Calculated properties

With r2SCAN+rVV10, we obtain for Os₂W₃Cr₃S₈ (No. 1) (remark: doubtful: it includes the strain energy of another functional's geometry) an excess enthalpy over a mechanical mixture of P-1 W₃OsS₄ and P-1 Cr₃OsS₄ of 5.460 meV/atom.